Computed values

- Ge(100)-(2×1) with OH-Ge-Ge-H dimers, all oriented the same way along the row, reaction O-H* + AlMe3 → O-AlMe2* + CH4 (first ligand exchange), 1.28 nm² surface cell: rev-vdW-DF2//r2SCAN+rVV10 (remark: not checked against measurements) reactant adsorption energy (negative if bound) -1.33 eV, E_rxn (separated products vs. separated reactants) -2.35 eV, energy change from the separated reactants to the separated products, at the energetically preferred site found -2.42 eV, pre-desorption reaction energy, from separated reactants to adsorbed products -2.51 eV, desorption energy of the gaseous product 0.16 eV
- hydroxylated α-cristobalite SiO2(101) (single silanols, 4.9 OH/nm²), reaction O-H* + InEt3 → O-InEt2* + C2H6 (first ligand exchange), 1.63 nm² supercell: HSE06-D3(BJ)//r2SCAN+rVV10 (remark: not checked against measurements) E_ads before reaction (negative = bound) -1.05 eV, energy of reaction ΔEr (reactants and products both separated) -2.02 eV, pre-desorption reaction energy E_rxn (vs. separated reactants) -2.31 eV, desorption energy of the gas-phase product 0.29 eV
- Si(100)-(2×1), with one H on each dimer atom, reaction Si-H* + WCl5 → Si-WCl4* + HCl (ligand exchange on a hydrogen-ended surface), 1.18 nm² cell: r2SCAN+rVV10 (remark: not checked against measurements) E_ads before reaction (negative = bound) -0.79 eV, energy of reaction ΔEr (reactants and products both separated) -0.11 eV, pre-desorption reaction energy E_rxn (vs. separated reactants) -0.07 eV, desorption energy of the gas-phase product -0.03 eV
- hydroxylated α-Al2O3(0001) with 15.3 bridging OH per nm², reaction O-H* + Pt(MeCp)Me3 → O-Pt(MeCp)Me2* + CH4 (first ligand exchange), 1.37 nm² supercell: RPBE//r2SCAN+rVV10 (remark: not checked against measurements) E_ads before reaction (negative = bound) 0.28 eV, energy of reaction ΔEr (reactants and products both separated) 1.15 eV, E_rxn at the preferred site among those considered (non-interacting reactants to non-interacting products) 0.66 eV, pre-desorption reaction energy E_rxn (vs. separated reactants) 1.25 eV, desorption energy of the gas-phase product -0.11 eV